DFT results

La6Rh3Au (P21/m), (20-1) surface by DFT-r2SCAN → work function Φ 2.80 eV
(11-20) Ti3Ni4Ga2 surface (P-3m1), nonmagnetic calculation by DFT-r2SCAN → work function Φ 4.28 eV
(1 0 0) C15 CaPt2 surface (Fd-3m) by DFT-r2SCAN → work function Φ 3.49 eV
(2 1 1) BaPtBi surface (Pnma) by r2SCAN+rVV10 → work function Φ 3.17 eV